We ran PBEsol on Sr2La2CuW2O12 (R-3m) and found that its ΔH_f is -2.67 eV/atom.